Calculated properties

Rb2PbCl6 (rubidium hexachloroplumbate) (space group Fm-3m) by r2SCAN+U => calculated density 3.60 g/cm³, ΔE vs. competing phases -48 meV/atom
MnCuO2 (space group C2/m) by r²SCAN => calculated density 5.46 g/cm³, ΔE vs. competing phases -14 meV/atom, cohesive energy per atom 4.72 eV atom⁻¹; vs experiment: density 5380 kg/m³ (crednerite)
OsTh (space group Cmcm) by PBE => calculated density 15.11 g/cm³, cohesive energy per atom 7.61 eV atom⁻¹, total DOS at the Fermi energy 0.44 per eV per atom
Ti3O (space group R-3m) by PBEsol => calculated density 5.04 g/cm³, total DOS at the Fermi energy 0.88 per eV per atom
Sr2LuGaO5 (space group Ima2) by r²SCAN => calculated density 6.15 g/cm³, ΔE vs. competing phases 26 meV/atom, cohesive energy per atom 5.80 eV atom⁻¹
AuOCl (gold oxychloride) (space group R-3) by PBE => calculated density 6.76 g/cm³, ΔE vs. competing phases -24 meV/atom, cohesive energy per atom 2.74 eV atom⁻¹
Sc2Sr3O5Cl2 (space group I4/mmm) by r2SCAN+rVV10 => calculated density 4.25 g/cm³, ΔE vs. competing phases -2 meV/atom, cohesive energy per atom 6.03 eV atom⁻¹
beta-tellurium trioxide by PBE => calculated density 5.98 g/cm³, cohesive energy per atom 3.70 eV atom⁻¹; vs experiment: density 5.1 g/cm³